Computed values

According to DFT (r2SCAN), PdSe5 (P2/m) has a formation energy from the elements of -0.09 eV atom⁻¹. According to AM05, monoclinic Se$_2$SnTe$_2$Zn$_2$ (P2) has a formation energy from the elements of -0.31 eV atom⁻¹. At the WC level, tetragonal In$_2$MgN$_4$Sn (I$\bar{4}$2m) (remark: doubtful: it includes the strain energy of another functional's geometry) shows a formation energy from the elements of -0.20 eV atom⁻¹. According to DFT (r2SCAN), antiperovskite InNTi$_3$ has a formation energy from the elements of -0.98 eV atom⁻¹. At the revTPSS level, monoclinic Au$_2$MgSn (Pm) (remark: doubtful: it includes the strain energy of another functional's geometry) shows a formation energy from the elements of -0.34 eV atom⁻¹. At the MS2 level, monoclinic scandium dioxide (C2/m) (remark: doubtful: it includes the strain energy of another functional's geometry) shows a formation energy from the elements of -3.11 eV atom⁻¹. At the PET-OMat-S (machine-learned potential) level, orthorhombic CHfNZr (Pmm2) shows a formation energy from the elements of -1.30 eV atom⁻¹. According to optB86b-vdW, tetragonal OSe$_4$Zn$_5$ (I$\bar{4}$m2) (remark: doubtful: it includes the strain energy of another functional's geometry) has a formation energy from the elements of -0.78 eV atom⁻¹. According to r²SCAN+D3(BJ), monoclinic antimony sulfoiodide (C2/m) has a formation energy from the elements of -0.53 eV atom⁻¹. Experiment gives SbSI (phase not stated) a formation enthalpy of -0.367 eV/atom (vapour pressure measurement). At the vdW-DF-cx level, tetragonal InPS$_4$ (I$\bar{4}$) (remark: doubtful: it includes the strain energy of another functional's geometry) shows a formation energy from the elements of -0.46 eV atom⁻¹. According to r²SCAN+rVV10, monoclinic GaSc$_3$Se$_3$Te$_3$ (Pm) has a formation energy from the elements of -1.36 eV atom⁻¹. At the r²SCAN+D3(BJ)-ATM level, Sc4In3N7 (Immm) (remark: doubtful: it includes the strain energy of another functional's geometry) shows a formation energy from the elements of -1.25 eV atom⁻¹. At the TPSS level, tetragonal Al$_4$Hf$_2$La (I4/mmm) shows a formation energy from the elements of -0.35 eV atom⁻¹. At the DFT (r2SCAN) level, tetragonal Co$_3$CuNi$_2$ (P4/mmm) shows a formation energy from the elements of 0.03 eV atom⁻¹. At the DFT (PBEsol) level, tetragonal Ag$_2$InZr (P4mm) shows a formation energy from the elements of -0.13 eV atom⁻¹. According to DFT (PBEsol), triclinic Al$_2$Ga$_2$Se$_5$Te (P1) has a formation energy from the elements of -0.62 eV atom⁻¹. At the MACE-MPA-0 (machine-learned potential) level, cubic CaGaTiZn (F$\bar{4}$3m) shows a formation energy from the elements of -0.13 eV atom⁻¹. According to hybrid DFT (HSE06), KFrI$_{2}$ (No. 166) has a formation energy from the elements of -1.68 eV atom⁻¹. At the DFT (LDA) level, rhombohedral CInZr$_2$ (R3m) (remark: doubtful: it includes the strain energy of another functional's geometry) shows a formation energy from the elements of -0.76 eV atom⁻¹. According to MACE-MPA-0 (machine-learned potential), orthorhombic ClCs$_2$I$_4$K$_3$ (Immm) has a formation energy from the elements of -1.71 eV atom⁻¹. According to MACE-MPA-0 (machine-learned potential), antiferroelectric sodium cyanide has a formation energy from the elements of -0.26 eV atom⁻¹. In the lab, NaCN (Fm-3m) shows a formation enthalpy of -87.5 kJ/mol (298 K). At the PBEsol+D3(BJ) level, hexagonal AgCuRb$_2$Te$_2$ (P$\bar{6}$m2) shows a formation energy from the elements of -0.49 eV atom⁻¹. At the r²SCAN+D3(BJ) level, monoclinic H$_4$Hf$_2$SSe$_3$ (Cm) shows a formation energy from the elements of -0.96 eV atom⁻¹. According to PET-OMat-S (machine-learned potential), orthorhombic Al$_2$InNP$_2$ (Imm2) has a formation energy from the elements of -0.55 eV atom⁻¹.